Calculations on gaseous RuHCl3 (name: trichlorohydridoruthenium) with PBE0-D3(BJ)//ωB97X-D3(BJ) (remark: a ground state's spin is unsure) yield a singlet–triplet splitting ΔEST (triplet minus singlet, no ZPE) of -0.02 eV.

Calculations on gaseous Pd(hfac)⁺ (singlet, cation of: (hexafluoroacetylacetonato)palladium) with PBE0-D3(BJ)//ωB97X-D3(BJ) yield a singlet–triplet splitting ΔEST (triplet minus singlet, no ZPE) of 0.40 eV.

Calculations on gaseous IrOCl (name: chlorooxoiridium) with PBE0-D3(BJ)//ωB97X-D3(BJ) yield a singlet–triplet splitting ΔEST (triplet minus singlet, no ZPE) of 0.29 eV.

With PBE0-D3(BJ)//ωB97X-D3(BJ), we obtain for gaseous IrOBr (name: bromooxoiridium) a singlet–triplet splitting ΔEST (triplet minus singlet, no ZPE) of 0.17 eV.

Calculations on gaseous ZrF(NMe2)2⁻ (singlet, anion of: bis(dimethylamido)fluorozirconium) with r²SCAN-D4//ωB97X-D3(BJ) yield a singlet–triplet splitting ΔEST (triplet minus singlet, no ZPE) of 0.38 eV.

Calculations on gaseous NBr2⁺ (singlet, cation of: nitrogen dibromide) with ωB97M-V//ωB97X-D3(BJ) yield a singlet–triplet splitting ΔEST (triplet minus singlet, no ZPE) of 0.31 eV.

With r²SCAN-D4//ωB97X-D3(BJ), we obtain for gaseous ZrCl2Br⁻ (singlet, anion of: bromodichlorozirconium) (remark: a ground state's spin is unsure) a singlet–triplet splitting ΔEST (triplet minus singlet, no ZPE) of -0.04 eV.

With PBE0-D3(BJ)//ωB97X-D3(BJ), we obtain for gaseous Mo(PhEt)(CO)2 (name: dicarbonyl(ethylbenzene)molybdenum) a singlet–triplet splitting ΔEST (triplet minus singlet, no ZPE) of 0.37 eV.